Calculated properties

Q: What does transition-state theory on PBE0-D3(BJ)//ωB97M-V give for the gas-phase reaction SnCl2 + H2O → SnCl(OH) + HCl (remark: not checked against measurements; the saddle lies below the separated products; the barrier from the reactants' complex may be much higher)?
A: The log10 of the rate per molecule in s⁻¹ at a co-reactant partial pressure of 100 Pa and 200 °C is -0.1, the log10 of the rate per molecule in s⁻¹ at a co-reactant partial pressure of 100 Pa and 300 °C is 0.4 and the log10 of the rate per molecule in s⁻¹ at a co-reactant partial pressure of 100 Pa and 400 °C is 0.8.

Task: estimate the transition-state theory on r2SCAN-D4//PBE0-D3(BJ) result for the gas-phase reaction B(OMe)3 + NH3 → B(NH2)(OMe)2 + MeOH (remark: not checked against measurements; the barrier from the reactants' complex may be much higher).
Answer: log10 of the rate per molecule in s⁻¹ at a co-reactant partial pressure of 100 Pa and 200 °C -8.3, log10 of the rate per molecule in s⁻¹ at a co-reactant partial pressure of 100 Pa and 300 °C -6.4 and log10 of the rate per molecule in s⁻¹ at a co-reactant partial pressure of 100 Pa and 400 °C -5.0